Calculated properties

## rhombohedral perovskite potassium niobate, -2.25% biaxial strain in the (0001) plane, other dimensions held
DFT (PBE) results
total energy per atom referenced to zero strain: 13.82 meV atom⁻¹
mean in-plane stress (negative in compression): -8.020 GPa

## cubic zinc sulphide, +0.8% biaxial strain in the (001) plane
PET-OMat-S (machine-learned potential) results
total energy per atom referenced to zero strain: 0.688 meV atom⁻¹
mean in-plane stress (negative in compression): 0.697 GPa

## rock-salt barium sulfide (space group Fm-3m), +2% biaxial strain in the (001) plane, other dimensions held
PET-OMAD-S (machine-learned potential) results
total energy per atom referenced to zero strain: 8.674 meV atom⁻¹
mean in-plane stress (negative in compression): 2.026 GPa

## Na3As-type sodium phosphide, +1% biaxial strain in the (0001) plane
DFT (r2SCAN) results
total energy per atom referenced to zero strain: 1.008 meV atom⁻¹
mean in-plane stress (negative in compression): 0.717 GPa

## tetragonal Al₂GaN₃ (space group I4/mmm), -0.75% biaxial strain in the (100) plane
DFT (PBE) results
total energy per atom referenced to zero strain: 2.020 meV atom⁻¹
mean in-plane stress (negative in compression): -4.709 GPa

## C (space group R-3m), -2.4% biaxial strain in the (0001) plane
GFN1-xTB (tight binding) results
total energy per atom referenced to zero strain: 49.62 meV atom⁻¹
mean in-plane stress (negative in compression): -40.65 GPa

## zinc-blende AlP (space group F-43m), -0.5% biaxial strain in the (001) plane
GFN1-xTB (tight binding) results
total energy per atom referenced to zero strain: 0.323 meV atom⁻¹
mean in-plane stress (negative in compression): -0.513 GPa

## Mg2ZnO3 (space group I4/mmm), +1.5% biaxial strain in the (001) plane
rigid-ion Morse (force field) results
total energy per atom referenced to zero strain: 4.043 meV atom⁻¹
mean in-plane stress (negative in compression): 4.429 GPa

## 2H-SiC (space group P63mc), -1.2% uniaxial strain along [0001]
DFT (PBEsol) results
total energy per atom referenced to zero strain: 2.546 meV atom⁻¹
uniaxial stress σ (positive in tension): -6.521 GPa

## SrIr2 (space group Fd-3m), +3% biaxial strain in the (001) plane
PET-MAD-S 1.6 (machine-learned potential) results
total energy per atom referenced to zero strain: 18.09 meV atom⁻¹
mean in-plane stress (negative in compression): 4.788 GPa

## rhombohedral ZnMgO₂ (space group R-3m), -0.8% uniaxial strain along [1-100]
PET-OMAD-S (machine-learned potential) results
total energy per atom referenced to zero strain: 0.465 meV atom⁻¹
uniaxial stress σ (positive in tension): -2.000 GPa

## Na3OCl (space group Pm-3m), +1.5% biaxial strain in the (001) plane, other dimensions held
DFT (PBEsol) results
total energy per atom referenced to zero strain: 2.057 meV atom⁻¹
mean in-plane stress (negative in compression): 1.254 GPa

## rhombohedral CoPtO₂ (space group R-3m), +4.5% biaxial strain in the (0001) plane
DFT (r2SCAN) results
total energy per atom referenced to zero strain: 55.77 meV atom⁻¹
mean in-plane stress (negative in compression): 17.64 GPa

## tetragonal B₃N₂As (space group I-4m2), +1.6% biaxial strain in the (001) plane
DFT (PBE) results
total energy per atom referenced to zero strain: 6.675 meV atom⁻¹
mean in-plane stress (negative in compression): 8.085 GPa

## fluorite-type Ga₂Pt, -2% biaxial strain in the (110) plane
PET-MAD-S 1.6 (machine-learned potential) results
total energy per atom referenced to zero strain: 3.613 meV atom⁻¹
mean in-plane stress (negative in compression): -2.003 GPa

## cubic boron arsenide (space group F-43m), +2.4% biaxial strain in the (110) plane, other dimensions held
MACE-MPA-0 (machine-learned potential) results
total energy per atom referenced to zero strain: 19.28 meV atom⁻¹
mean in-plane stress (negative in compression): 8.829 GPa

## anatase TiO2 (space group I41/amd), +3% biaxial strain in the (110) plane
GFN1-xTB (tight binding) results
total energy per atom referenced to zero strain: 12.06 meV atom⁻¹
mean in-plane stress (negative in compression): 6.129 GPa

## indium phosphide, -1.5% biaxial strain in the (001) plane
Vashishta (force field) results
total energy per atom referenced to zero strain: 3.471 meV atom⁻¹
mean in-plane stress (negative in compression): -1.485 GPa

## rhombohedral AlScN₂ (space group R-3m), +1.6% biaxial strain in the (0001) plane, other dimensions held
PET-OMAD-S+D3(BJ) (machine-learned potential) results
total energy per atom referenced to zero strain: 8.717 meV atom⁻¹
mean in-plane stress (negative in compression): 8.904 GPa

## half-Heusler NiScSb, +1.5% biaxial strain in the (001) plane
vdW-DF-cx results
total energy per atom referenced to zero strain: 6.075 meV atom⁻¹
mean in-plane stress (negative in compression): 3.366 GPa

## orthorhombic cesium peroxide (space group Immm), +2.4% biaxial strain in the (001) plane
BLYP+D3 results
total energy per atom referenced to zero strain: 3.830 meV atom⁻¹
mean in-plane stress (negative in compression): 0.878 GPa

## beta-lithium nitride, -1.5% uniaxial strain along [1-100]
PBE+D4 results
total energy per atom referenced to zero strain: 0.770 meV atom⁻¹
uniaxial stress σ (positive in tension): -1.906 GPa

## orthorhombic nickel monoboride (space group Cmcm), -3.6% biaxial strain in the (100) plane
CHGNet 0.3.0 (machine-learned potential) results
total energy per atom referenced to zero strain: 14.03 meV atom⁻¹
mean in-plane stress (negative in compression): -8.743 GPa

## B2 ruthenium aluminide, +2.4% biaxial strain in the (001) plane
DFT (PBEsol) results
remark: doubtful
total energy per atom referenced to zero strain: 14.98 meV atom⁻¹

## beta1-trinickel silicide, -1.6% uniaxial strain along [110]
GFN1-xTB (tight binding) results
total energy per atom referenced to zero strain: 0.495 meV atom⁻¹
uniaxial stress σ (positive in tension): -0.984 GPa

## A-type lanthana, +0.5% uniaxial strain along [11-20]
PET-MAD-S 1.6 (machine-learned potential) results
total energy per atom referenced to zero strain: 0.040 meV atom⁻¹
uniaxial stress σ (positive in tension): 0.228 GPa

## rutile tin dioxide (space group P4₂/mnm), +4.5% biaxial strain in the (001) plane
PBE+D3(BJ) results
total energy per atom referenced to zero strain: 37.87 meV atom⁻¹
mean in-plane stress (negative in compression): 10.17 GPa

## tetragonal SnGeO₄ (space group I-4m2), -1.5% biaxial strain in the (100) plane
rigid-ion Morse (force field) results
total energy per atom referenced to zero strain: 6.055 meV atom⁻¹
mean in-plane stress (negative in compression): -5.718 GPa

## alpha-quartz silica, +3.6% uniaxial strain along [0001]
BKS (force field) results
total energy per atom referenced to zero strain: 5.030 meV atom⁻¹
uniaxial stress σ (positive in tension): 3.465 GPa

## rhombohedral B₂PSb (space group R3m), +3% biaxial strain in the (0001) plane
LAK results
total energy per atom referenced to zero strain: 25.10 meV atom⁻¹
mean in-plane stress (negative in compression): 8.337 GPa

## NaCl-type calcium selenide, +2% biaxial strain in the (001) plane, other dimensions held
PET-OMat-S (machine-learned potential) results
total energy per atom referenced to zero strain: 7.679 meV atom⁻¹
mean in-plane stress (negative in compression): 2.204 GPa

## B3 zinc oxide, +2.4% biaxial strain in the (001) plane, other dimensions held
DFT (PBEsol) results
total energy per atom referenced to zero strain: 11.62 meV atom⁻¹
mean in-plane stress (negative in compression): 6.534 GPa